First-principles data

Task: estimate the rev-vdW-DF2 result for MgZn(OH)4 (P-3m1).
Answer: heat of formation -1.50 eV atom⁻¹

Task: estimate the HSE06 hybrid DFT result for RbHgGeF6 (C2/m, No. 12).
Answer: calculated band-gap energy 4.11 eV

Q: What does DFT (PBEsol) give for cubic perovskite LiSrH3?
A: The total magnetic moment per atom is 0.00 Bohr magnetons per atom.

Q: What does r2SCAN meta-GGA give for the Mg-Pt compound Mg2Pt (Pnma, No. 62)?
A: The flat-surface absorptance averaged over the solar spectrum is 25 %, the plasmonic figure of merit −ε′/ε″ at 633 nm is 1.48, the reflectivity R(λ = 633 nm) is 79 % and the visible light transmittance of a film 10 nm thick is 33 %.

Task: estimate the r2SCAN meta-GGA result for YThPd2Sn2 (P3m1).
Answer: total magnetic moment per atom 0.00 Bohr magnetons per atom

Q: What does r2SCAN meta-GGA give for CaPd2Si2 (calcium palladium silicide) (I4/mmm, No. 139)?
A: The spectral width of the hyperbolic region is 0.00 eV, the CIE 1976 lightness (L*) is 81, the minimum plasma frequency over polarization directions is 5.19 eV, the plasmonic figure of merit −ε′/ε″ at 633 nm is 0.92, the reflectivity R(λ = 633 nm) is 67 % and the visible light transmittance of a film 10 nm thick is 44 %.

Q: What does r²SCAN+D4 give for SiBr2 (Pnma, No. 62)?
A: The total magnetic moment per atom is 0.00 Bohr magnetons per atom.

Task: estimate the HSE06 hybrid DFT result for matlockite (PbClF) (P4/nmm, No. 129).
Answer: static relative permittivity 78.5

Q: What does r2SCAN meta-GGA give for BeCN2 (R3m, No. 160)?
A: The heat of formation is -0.45 eV atom⁻¹.

Q: What does HSE06 hybrid DFT give for Ba2BiBr (barium bismuth bromide) (R-3m, No. 166)?
A: The calculated smallest direct gap is 1.45 eV.

Q: What does HSE06 hybrid DFT give for Cs2BaO2 (cesium barium oxide) (Pbcn, No. 60)?
A: The calculated band-gap energy is 2.83 eV.

Q: What does HSE06 hybrid DFT give for KLaSe2 (R-3m)?
A: The calculated smallest direct gap is 3.41 eV.

Task: estimate the a switching path (energies and Berry phases in r²SCAN) result for Ag2ZnI4 (Pmn21).
Answer: intrinsic ferroelectric switching field E_sw 20.9 MV/cm

Task: estimate the r2SCAN meta-GGA result for Ni3InPbS2 (nickel indium lead sulfide) (R-3m, No. 166).
Answer: mass density 7.92 g/cm^3, E_hull (compound itself excluded from the hull) 9 meV atom⁻¹, cohesive energy E_c 4.01 eV atom⁻¹ and density of states at the Fermi level 0.47 per eV per atom

Task: estimate the r2SCAN meta-GGA result for Sr2Ta2O7 (strontium tantalum oxide) (Cmc2_1, No. 36).
Answer: total magnetic moment per atom 0.00 Bohr magnetons per atom

Task: estimate the r²SCAN, of the electrons alone, at long wavelengths result for rock-salt MgS (Fm-3m, No. 225).
Answer: index of refraction (n) 2.213 and birefringence 0.000
Experimentally, it has a refractive index of 2.271 (B1, at 589 nm).